compound; symmetry; case; theory; remark; formation energy [eV]
BaPtSb; P-6m2; neutral Sb interstitial, 24-atom cell, from the pure elements; WC; doubtful: it includes the strain energy of another functional's geometry; 0.95
monoclinic TiZrHf₂O₈; Pm; neutral hafnium self-interstitial (Hfᵢ), 24-atom cell, from the pure elements; DFT-PBE; -; 2.73
YInAlN3; P3m1; neutral N vacancy (next to 3 Al and 3 Y), 24-atom cell, from the pure elements; PET-OMat-S (machine-learned potential); -; 3.73
InAs; -; neutral arsenic vacancy (V_As), 32-atom cell, In-rich; DFT-PBEsol; -; 2.19
trigonal TaWS₃Se; P3m1; neutral antisite selenium on the tantalum sublattice (Se_Ta), 24-atom cell, from the pure elements; PBE+D3(BJ); -; 4.91
hexagonal GaInS₂; P6̄m2; neutral sulfur vacancy (V_S) (next to 3 In), 32-atom cell, from the pure elements; DFT (LDA); doubtful: it includes the strain energy of another functional's geometry; 2.29
GaP; -; neutral gallium vacancy (V_Ga), 32-atom cell, P-rich; DFT-PBE; doubtful: it includes the strain energy of another functional's geometry; 3.22
K2PdCl4; P4/mmm; neutral Cl vacancy, 28-atom cell, from the pure elements; DFT-r2SCAN; -; 2.56
monoclinic TiHfO₄; P2₁/m; neutral oxygen vacancy (V_O) (2-fold site), 24-atom cell, from the pure elements; SevenNet-l3i5 (machine-learned potential); doubtful: it relaxed to a cell whose proportions differ from the given one's by over 8%; 5.00
triclinic BiSbS₃; P1̄; neutral interstitial lithium atom (Liᵢ), 30-atom cell, from the pure elements; PBEsol+D3(BJ); doubtful: it includes the strain energy of another functional's geometry; -1.43
HfTi3Si8; C222; neutral Hf-on-Ti antisite (site 1 of 2), 24-atom cell, from the pure elements; PET-MAD-S 1.6 (machine-learned potential); -; 0.37
tetragonal Hf₂MgN₃I; P4/mmm; neutral nitrogen vacancy (V_N) (6-fold site), 28-atom cell, from the pure elements; SevenNet-0 (machine-learned potential); -; 3.24